First-principles data

Formula; Space group; Case; Theory; Remark; Result
alpha-tin monoxide; -; ruthenium in an interstitial position (Ru_i); DD-RSH-CAM; "an unsure finite-size correction; a lower state may be missing; a charge may not be stable; this method missed its lab check on levels"; "E_ZPL (hole capture, initial charge +1) 0.28 eV; relaxation energy for hole capture in charge state +1 0.64 eV; ⟨ħω⟩ (h⁺ capture, initial q = +1) 24 meV; classical activation energy for non-radiative capture of a hole by the defect with charge +1 0.05 eV"
incoming H atom adsorbed on Ir(111) with 2.9 CH2CHCH2 per nm² already on the surface; -; simulation cell of 1.03 nm² in the surface plane; rev-vdW-DF2; this method missed its lab check on clean surfaces; "ΔE_form, H2(g) reference -0.52 eV; ΔΔE_ads vs. clean surface (positive = weaker binding) -0.02 eV"
gaseous PBr2⁻; -; singlet, anion of: phosphorus dibromide; r2SCAN-D4//ωB97X-D3(BJ); -; singlet–triplet electronic energy gap (ET − ES) 0.05 eV
Cl_Si defect in the topmost plane of the Si-terminated (011) surface of PtSi; -; b < a < c setting, Cl relaxes off-site; rev-vdW-DF2; metastable, as the impurity lies lower away from the site; "height h of Cl above the top atoms of the bare surface 1.07 angstrom; shift of Cl from its lattice site 2.03 angstrom; shortest d(Cl–Pt) 2.46 angstrom; net Bader charge of Cl -0.43 e; maximum relaxation distance of any host atom 0.29 angstrom"
amorphous In-Ga-Zn oxide (In:Ga:Zn = 1:3:6); -; O atom (neighbours Zn at 1.86 Å (which has 4 O), Zn at 1.90 Å (4 O), Zn at 1.92 Å (4 O)), defect-free, quenched sample 1, 1 eV broadening, energy scale calibrated to ZnO's measured peak; LAK with a full core hole on r2SCAN geometries; "not checked against measurements; a learned potential made the glass"; "peak absorption cross section at the oxygen K edge (1st peak out of 3) 0.83 Mb; σ_peak (O K-edge, 2nd of 3 peaks) 0.82 Mb; O K-edge absorption cross section at the 3rd of 3 peaks 0.46 Mb"
W at the Σ7 (21-30)[0001] symmetric tilt grain boundary in hcp Ru; -; most stable site, one solute atom per 0.61 nm²; DFT-r2SCAN; -; "closest W-Ru separation at the solute atom 2.60 angstrom; Bader charge of the W solute 0.86 e; Hirshfeld magnetic moment on the W solute atom 0.00 μ_B; Voronoi volume of the W solute 14.5 Å³"
amorphous In-Ga oxide (In:Ga = 1:1); -; O atom (bonded to 2 In and 1 Ga at 1.88 to 2.14 Å), defect-free, quenched sample 3; HSE06 on r2SCAN geometries; "such values missed their lab check; a learned potential made the glass"; ¹⁷O quadrupolar coupling constant C_Q 5.89 MHz
(2×1)-reconstructed Si(100) surface with each dimer capped by one OH and one H and all OH on the same side of the row; -; band of the O-H stretch of OH bonded to Si (one mode per cell) at the reacting site before the step O-H* + SiMe3(NMe2) → O-SiMe3* + HNMe2, lateral cell size 1.2 nm²; r2SCAN+rVV10; -; "mean bond length ⟨r⟩ of the stretching bonds 0.963 angstrom; bond-projected interatomic force constant in Cartesian coordinates 49.2 eV/Å²"
dehydrated amorphous SiO2 with strained, exposed Si sites and 1.4 free OH/nm²; -; "O atom (in C6H15O3Si; bonded to C and Si; accepting an H bond from O) of reacted Si(OEt)4 (split into C6H15O3Si (on O) and C2H5O (on Si)), adsorption density 0.69 nm⁻²"; PBEsol ΔSCF on r2SCAN+rVV10 geometries; "not checked against measurements; one small patch, and a learned potential made the glass; the surface is metastable, as it has a lower form; other products may be lower"; O 1s XPS chemical shift with respect to gaseous tetraethyl orthosilicate (O bonded to C and Si) 0.58 eV
amorphous HfO2 with 6.7 OH per nm²; -; "reaction O-[C3H9Si]* + HfCp(NMe2)3 → O-Hf(C5H5)(NMe2)2* + [C3H9Si]NMe2 (HfCp(NMe2)3 = (cyclopentadienyl)tris(dimethylamido)hafnium) at a full inhibitor layer of (dimethylamino)trimethylsilane (bound by SiMe3(NMe2) + H* → SiC3H9* + C2H7N; 2.5 per nm²), less one molecule per cell,, 1.19 nm² cell"; rev-vdW-DF2//r2SCAN+rVV10; "not checked against measurements; one patch of a glass that a learned potential made; other bonds change too"; "ΔE_rxn (separated reactants → adsorbed products) -0.68 eV; overall energy change of reaction from isolated reactants to isolated products -0.37 eV"
perovskite-structured BaTiO3; -; (001) film at +1% biaxial strain, space group Amm2; DFT-PBEsol; not checked against measurements; "softest optical mode frequency at Γ (20 atoms per cell, LO-TO splitting not included) 52 1/cm; Gamma-point frequency of the top optical branch (20-atom cell, nonanalytic term omitted) 767 1/cm"
short-circuited NbN(001)/Hf0.5Zr0.5O2(001)/NbN(001) heterostructure with Hf0.5Zr0.5O2 in the polar orthorhombic phase (Pca2_1); -; 8 cation planes thick, ordered alloy, rock-salt NbN strained to fit the film, abrupt single-domain model, polarization counted from cubic fluorite, at the interface that the polarization points away from; r2SCAN+rVV10; "not checked against measurements; the electrode is strained by up to 6.6%; the film became distorted at an interface; the film reconstructed here"; "areal density of contacts between hafnium in the film and niobium in the electrode 15.1 per nm²; smallest interatomic separation between film-side Hf and electrode-side Nb 3.30 angstrom; average Hf(film)–Nb(electrode) bond length 3.61 angstrom"
sublimation 1/2 Ti2(C10H15N)2(NMe2)4(s) → TiC14H27N3(g) (C10H15N has SMILES [N-2]C12CC3CC(CC(C3)C1)C2); -; molecular crystal, space group P21/c, Z = 2 in the primitive cell; r2SCAN+rVV10//rev-vdW-DF2; the same calculation in rev-vdW-DF2 missed its lab check on differences between like compounds; "magnitude of the static lattice energy (vibrations neglected) 309.8 kJ mol⁻¹; enthalpy of sublimation at 298 K, estimated as the static sublimation energy minus 2RT 304.9 kJ mol⁻¹"
the reaction TiBr3* → TiBr2* + Br* on Si-terminated C49-TiSi2(021) (axes a < c < b); -; -; harmonic transition-state theory on r2SCAN+rVV10//rev-vdW-DF2; "the same calculation in rev-vdW-DF2 missed its lab check on barriers; the surface itself rearranges"; "log10(kf/s⁻¹) at 200 °C 6.8; log10(kf/s⁻¹) at 300 °C 7.9; log10(kf/s⁻¹) at 400 °C 8.7"
monoclinic ordered Sc0.125Al0.875N; #8; substitutional tin impurity at the aluminum site (Sn_Al), chemically ordered alloy, 2a site, 4 N neighbors, mean bond length 1.91 Å; DD-RSH-CAM; -; "r_min(Sn–N), charge state q = +1 2.01 angstrom; off-center displacement of Sn (charge state +1) 0.03 angstrom; r_min(Sn–N), charge state q = -1 2.11 angstrom; off-center displacement of Sn (charge state -1) 0.24 angstrom; r_min(Sn–N), charge state q = -2 2.26 angstrom; off-center displacement of Sn (charge state -2) 0.24 angstrom"
pseudomorphic Ni/V(100); -; 3 atomic layers; r2SCAN+rVV10; the slab's magnetism may be an artefact; "work function, φ 4.27 eV; shortest distance between the first layer and substrate V atoms 2.46 angstrom; QTAIM (Bader) charge per atom of the first layer -0.58 e; surface-layer spin moment per atom, magnitude, from Hirshfeld analysis 1.00 μ_B; d-band center (εd) of the topmost layer relative to EF -1.75 eV"